DFT results

formula, space group, system, theory, remark, result
low quartz (O2Si), -, "C_{Si}-Na_{i} associate, charge 0, C1 symmetry, local vibrational mode: the highest of 2, mainly a stretch of O-C", DFT (r2SCAN), "its lab check passed, but had no case like this", harmonic wavenumber ν̃ 1347 1/cm; vibrational frequency in the harmonic approximation with the defect's C labelled as ¹³C rather than ¹²C 1326 1/cm; ¹⁸O-labelled mode wavenumber in the harmonic approximation (label replacing one ¹⁶O at 1.32 Å from the C of the defect) 1315 1/cm
SiH4 adsorbed on Si-terminated NbSi2(10-12), -, -, optB88-vdW//rev-vdW-DF2, "the same calculation in rev-vdW-DF2 missed its lab check; some starts fell apart, so it may be short-lived", adsorption energy E_ads (negative = bound) -0.69 eV
amorphous InGaZnO4, -, "Ga atom (bonded to 4 O; 3.61 Å from the defect) at an O vacancy (charge 0; the missing O was bonded to 2 In, 1 Ga and 1 Zn; nearest metals In at 1.9 Å, Zn at 2.0 Å, Ga at 2.0 Å, In at 2.1 Å and Zn at 3.3 Å)", DFT (r2SCAN), not checked against measurements; a learned potential made the glass; with the core hole its sign may differ, initial-state Ga 1s core-level binding energy shift relative to the Ga average in the defect-free film -0.16 eV; initial-state gallium 1s core-electron binding energy minus that of the same atom without the defect -0.04 eV
"amorphous multicomponent oxide with In, Ga and Zn cations in a mole ratio of 1:1:4", -, "48 Zn atoms, quenched structure 1, no defects", DFT (r2SCAN), not checked against measurements; a learned potential made the glass, standard deviation of per-atom Zn 1s binding-energy shifts in the initial-state approximation 0.27 eV; minimum initial-state Zn 1s binding energy shift relative to the mean -0.57 eV; highest initial-state Zn 1s core-level shift (CLS) with respect to the atoms' mean binding energy 1.12 eV
β-Si3N4(0001) functionalized with NH2 at 6.0/nm² and NH at 6.0/nm², -, "band of the rock of NH2 bonded to Si (3 modes per cell) at the reacting site before the step N-H* + Hf(OMe)4 → N-Hf(OMe)3* + MeOH, 1.5 nm² supercell", r2SCAN+rVV10, "less sure, as it couples to atoms that were held", relative contribution of the named vibration to the band 72 %
gaseous ZrCl2(NH2), -, name: amidodichlorozirconium, ωB97M-V//ωB97X-D3(BJ), -, E(cation//cation) − E(cation//neutral) -0.17 eV; negative-ion energy change on relaxing from the neutral's geometry -0.12 eV
a bilayer of H-MoSTe (S-Mo-Te from the bottom) on MoSe2 in AbA AbA stacking, -, "sites lettered from the bottom, anions in capitals, strained to a common lattice", r2SCAN+rVV10, not checked against measurements, stacking energy relative to AbA BcB 82.57 meV per unit cell; interlayer spacing d (between the facing atomic planes) 3.757 Å; potential step (top vacuum minus bottom vacuum) 1457.8 mV
a-Ga-Zn-O (cation ratio Ga:Zn = 5:1), -, "O atom (bonded to 3 Ga; 3.98 Å from the defect) at interstitial H (charge +1; as a hydroxyl; nearest metals Ga at 2.3 Å, Ga at 2.4 Å, Zn at 2.4 Å, Ga at 2.7 Å and Ga at 2.8 Å)", LAK on r2SCAN geometries, such values missed their lab check; a learned potential made the glass, ¹⁷O NMR quadrupolar coupling parameter C_Q 5.21 MHz
"*RuO4 → *RuO3 + *O on NH*-precovered Ru(0001), 5.9 NH* nm⁻²", -, 1.02 nm² surface supercell, r2SCAN+rVV10//rev-vdW-DF2, the same calculation in rev-vdW-DF2 missed its lab check on clean surfaces' barriers; the top lies below the separated reactants or products, "apparent activation barrier, referenced to the gas-phase reactant -4.77 eV"
monoclinic O2Zr, P21/c, "Cl_{O}-F_{O} associate, lowest-energy structure taken separately for each charge", hybrid DFT (HSE06), the supercell may bias an open shell's anisotropy; not checked against measurements, "lowest principal elastic dipole moment at charge +1 and E_F = E_v (positive sign: defect expands the lattice) 4.1 eV; intermediate principal component of the defect elastic dipole in charge state +1, Fermi energy at the valence-band maximum, positive for a defect that expands the host 7.5 eV; largest principal value of the elastic dipole tensor in charge state +1 with the Fermi level at the VBM (positive for lattice expansion) 18.2 eV"
"Co_4 on bare Si(100)-p(2×2) featuring buckled surface dimers, no passivation", -, -, r2SCAN+rVV10, "this method missed its lab check; reactions weren't searched for, so a lower one may exist", energy of the surface-bond-breaking configuration relative to the lowest-energy intact configuration -0.75 eV
aqueous-phase [As(OH)3], -, singlet trigonal-pyramidal species, B3LYP-D4/C-PCM with 12 explicit outer waters, a structure keeps a stray imaginary mode, mean bond length ⟨As–OH⟩ 1.814 Å; average number of solute–outer water hydrogen bonds with the solute as donor 3; average number of H-bonds accepted from outer-shell waters 3.7
W substituting for Zr at the 180° domain wall on (010) in ferroelectric orthorhombic (Pca2_1) ZrO2, -, "Pbca-like wall, tetragonal mode reversed, polar layers in registry, charge state +2, defect at (0, 0, 0) in the nonpolar parent cell, one defect per 54 Å² of wall, wall motion with O passing through the cation plane", PBEsol on r2SCAN+rVV10 geometries, "not checked against measurements; uncorrected for its images' field, which can attract the wall", "activation energy for the domain wall to step through the defect (easier direction) 0.839 eV; ΔE‡ of the domain-wall step through the defect, harder direction 0.852 eV; overall energy barrier for the domain wall to pass the defect, easier direction 0.924 eV; overall activation energy for the domain wall to cross the defect, harder direction 0.926 eV"
gaseous GaF3(NCMe), -, name: (acetonitrile)trifluorogallium, ωB97M-V//ωB97X-D3(BJ), not checked against measurements, IP_ad 11.75 eV; adiabatic electron affinity 1.10 eV; VDE of the anion 2.93 eV
amorphous HfO2 with 6.7 OH per nm², -, "reaction [C5H13O2Si]* + Hf(NEtMe)4 → NEtMe* + [C5H13O2Si]Hf(NEtMe)3* (Hf(NEtMe)4 = tetrakis(ethylmethylamido)hafnium) at a full inhibitor layer of trimethoxy(propyl)silane (bound by Si(nPr)(OMe)3 + H* → SiC5H13O2* + CH4O; 2.5 per nm²), 1.19 nm² cell, gas at 10 Pa", transition-state theory on r2SCAN+rVV10, "not checked against measurements; from a constrained structure, not a true saddle; one patch of a glass that a learned potential made; with estimated vibrations", "Arrhenius E_a of the reaction from the adsorbed state at 250 °C 2.37 eV; log10 of the prefactor of the reaction from the adsorbed state in s⁻¹ at 250 °C 9.4; log k (base 10, k in s⁻¹) for the surface reaction from the adsorbed state at 250 °C -13.5; log10 of the reactive sticking coefficient at 250 °C -27.8"
amorphous In-Ga-Zn oxide (In:Ga:Zn = 4:2:3), -, "O atom (bonded to 1 In, 1 Ga and 1 Zn at 1.82 to 2.09 Å), defect-free, quenched sample 4", HSE06 on r2SCAN geometries, such values missed their lab check; a learned potential made the glass, ¹⁷O NMR quadrupolar coupling parameter C_Q 5.58 MHz
MgO, -, "S_{O}, charge state q = 0", DFT-PBEsol, -, nearest-neighbor S–Mg distance (6 Mg atoms) 2.26 Å; S–Mg stretching force constant for the 6 nearest Mg neighbors 8.3 eV/Å²
bare Mo(110), -, "Mo(CO)6 adsorbed on a full inhibitor layer of methanethiol (bound by MeSH → CH3S* + ½ H2; 7.8 per nm²), less one molecule per cell,, 1.54 nm² cell", transition-state theory on optB88-vdW//r2SCAN+rVV10, not checked against measurements; with estimated vibrations, "Arrhenius activation energy E_a,des for desorption of the intact molecule, T = 250 °C 0.49 eV; log10 of the rate coefficient for molecular desorption in s⁻¹ at 150 °C 10.5; log10 of the rate coefficient for molecular desorption in s⁻¹ at 250 °C 11.7; log10 of the rate coefficient for molecular desorption in s⁻¹ at 350 °C 12.4"
"polar orthorhombic (Pca2_1) HfO2, La on 6.25% of cation sites, Al on 6.25% of cation sites, compensating O vacancies on 3.12% of O sites", -, "all stresses relaxed to zero, one SQS model Hf28La2Al2O62, homogeneous (not domain-wall) switching with polar and spacer layers swapped", DFT-PBEsol, the same calculation in r2SCAN+rVV10 missed its lab check; the polar phase is strongly distorted; includes an atom's hop to another site; real films switch at far lower fields, "ideal coercive field from the steepest point of the switching energy profile, forward 8.0 MV/cm; theoretical intrinsic coercivity from the steepest slope of the polarization-reversal path, backward 7.6 MV/cm"
Cu, Fm-3m, "Zn-O pair (Zn on Cu's site and interstitial O), 108-site supercell, 1.98 Å apart, sharing no host neighbours, O beside 5 Cu", RPBE on rescaled r2SCAN geometries, not checked against measurements, E_b (positive if bound) 0.091 eV
GaN(0001)-(2×2):H with N adatoms, -, "reaction GaCH3(g) → GaCH3* (adsorption of a growth species), surface cell area 1.05 nm²", ωB97M-V//r2SCAN+rVV10, not checked against measurements; a bond of the slab itself opens, energy of adsorption (negative when energetically favourable) -2.39 eV
"sphalerite-type GaN with Zn and Nb occupying 33.3% and 16.7% of the cation sublattice, respectively", -, "fully relaxed, single Ga24Zn16Nb8N48 SQS", r2SCAN+rVV10, not checked against measurements, total energy difference with respect to the wurtzite phase 31.3 meV per formula unit
"Hf0.5Zr0.5O2 in the monoclinic P21/c phase, Ta substituting on 6.25% of cation sites and N on 3.12% of anion sites", -, "fully relaxed, single Hf15Zr15Ta2O62N2 SQS", r2SCAN+rVV10, -, density 8.152 g/cm^3; effective polar phonon frequency 351 1/cm
CaF2(111) surface, -, "ligand transfer F* + HBr → Br* + HF, which hands Br to a top Ca atom (originally bonded to 7 F), surface unit cell of 1.52 nm²", transition-state theory on rev-vdW-DF2//r2SCAN+rVV10, r2SCAN+rVV10 missed its lab check on barriers; a barrierless path may exist; a higher saddle may lie on the way; the products lie above the transition state; the saddle covers only a later part of the step, "log10 of the rate of passing over the activation barrier in s⁻¹ per available site, gas reactant at 1 Torr, 150 °C 3.8; log10 of the rate of passing over the activation barrier in s⁻¹ per available site, gas reactant at 1 Torr, 250 °C 3.5; log10 of the rate of passing over the activation barrier in s⁻¹ per available site, gas reactant at 1 Torr, 350 °C 3.3; log10 of the first-order rate constant for the step from the initial state, in s⁻¹, at 150 °C 10.9; log10 of the first-order rate constant for the step from the initial state, in s⁻¹, at 250 °C 11.2; log10 of the first-order rate constant for the step from the initial state, in s⁻¹, at 350 °C 11.4"
gas-phase reaction BMe2Et → BMeEt + Me, -, -, ωB97M-V//PBE0-D3(BJ), not checked against measurements, ΔH_diss(298 K) of the bond 439.6 kJ mol⁻¹; reaction Gibbs free energy at 298 K and 1 bar 390 kJ mol⁻¹; reaction Gibbs free energy at 500 K and 1 bar 354 kJ mol⁻¹; reaction Gibbs free energy at 700 K and 1 bar 319 kJ mol⁻¹
bimolecular gas-phase insertion step SiH2 + SiH(CH3)3 → CH3SiH2SiH(CH3)CH3, -, -, PW6B95-D3(BJ)//ωB97X-D3(BJ), -, ΔH_r(T = 298 K) -223.2 kJ mol⁻¹
alpha-Al2O3, R-3c, "C on Al's site next to N on O's site, charge 0, C1 symmetry", DFT (r2SCAN), -, C–N bond length at the defect 1.291 Å; total magnetic moment (spin contribution) 0 Bohr magnetons
Al(C2H5)3F adsorbed on Al/Rh-terminated RhAl(110), -, -, rev-vdW-DF2, a bond is so stretched that an adsorbate may be little more than its pieces, shortest adsorbate-to-substrate Al–Rh bond distance 2.51 Å; d_min(Al_ads-Al_surf) 2.83 Å; shortest adsorbate-to-substrate C–Rh bond distance 2.30 Å; shortest adsorbate-to-substrate F–Al bond distance 1.91 Å; longest intra-adsorbate C-C bond length 1.54 Å; largest Al-C bond length inside the adsorbate 2.47 Å
"amorphous multicomponent oxide with In, Ga and Zn cations in a mole ratio of 3:1:2", -, "In atom (neighbours O at 2.08, 2.14, 2.16, 2.18 and 2.25 Å; nearest metal In at 3.27 Å; 4.51 Å from the defect) at an O vacancy (charge +1; the missing O was bonded to 2 In and 1 Ga; nearest metals In at 1.9 Å, In at 2.1 Å, Ga at 2.3 Å, In at 3.3 Å and In at 3.7 Å)", LAK on r2SCAN geometries, not checked against measurements; a learned potential made the glass; it may ionize in a larger cell; the isotropic part lacks core polarization; this form is never the stable one in HSE06, a_iso(¹¹⁵In) 113 MHz; ¹¹⁵In hyperfine interaction along the principal axis of weakest coupling 110 MHz; ¹¹⁵In A-tensor principal value (middle by absolute value) 111 MHz; ¹¹⁵In A-tensor principal value (largest by absolute value) 119 MHz
intermediate in the aqueous cleavage of the Ge-H bond of GeH(GeH3)2-H (a cluster model of germanium) by OH⁻, -, "3 further explicit waters, etchant at 1 mol/L, direct path with no adduct; at this point: with the bond broken and a new group on the center", ωB97M-V/SMD//B3LYP-D4, -, IAO atomic charge at the Ge centre 0.56 e; IAO charge on the leaving H -0.55 e; Ge-O Wiberg bond order (new bond) 0.75
bare W(110) surface, -, "tetrakis(dimethylamido)hafnium adsorbed on a full inhibitor layer of ethanol (bound by EtOH → C2H5O* + ½ H2; 6.7 per nm²), less one molecule per cell,, 1.48 nm² surface unit cell", transition-state theory on r2SCAN+rVV10, not checked against measurements; the reference layer relaxed to a lower form; with estimated vibrations, log10 of the rate coefficient for molecular desorption in s⁻¹ at 150 °C 11.9
a shorted capacitor of tetragonal (P4mm) PbTiO3 (001) between SrO-ended SrRuO3(001) electrodes, -, "17 cation planes thick, ending in TiO2, at -1% biaxial strain, cubic perovskite SrRuO3 strained to fit the film, abrupt single-domain model", PBEsol with a finer k-mesh on r2SCAN+rVV10 geometries, "the same calculation in HSE06 missed its lab check; sensitive to spin; carriers spilled into the film in r2SCAN+rVV10, so barriers and fields reflect a pinned band edge, not the interface", electron injection barrier at the electrode from which the polarization points away 1.21 eV; n-type Schottky barrier with polarisation pointing towards the interface -0.18 eV; Φ_p (P pointing away from the interface) 0.36 eV; hole barrier height for polarization directed toward the interface 1.75 eV